DFT-r2SCAN predicts that the Tb5Pd2Sb(001) surface in I4/mcm, no. 140 has a r2SCAN molecular adsorption energy of H2S of -0.85 eV.

DFT-r2SCAN predicts that Nb3MnFe8 in R3m, no. 160 has an enthalpy of formation of -0.1 eV/atom.

DFT-r2SCAN predicts that Ag5InSn in C2/c, no. 15 has a mean atomic volume of 19 A^3/atom.

DFT-r2SCAN gives the Sr7Mn4O15(100) surface in P21/c, no. 14 a specific surface energy of 1.0 J/m2.

DFT-r2SCAN gives the PrPt2Zn4(310) surface in P42/mnm, no. 136 a work function Φ of 3.7 eV.

r2SCAN+rVV10 predicts that the Be2SnSiAs4(110) surface in I-4, no. 82 has a specific surface energy of 1.0 J/m2.

DFT-HSE06 predicts that TlHgAs3S6 in P21/c, no. 14 has a calculated minimum direct band gap of 2.29 eV.

DFT-r2SCAN gives Cs3Au2 in Pnma, no. 62 a calculated band gap of 0.0 eV.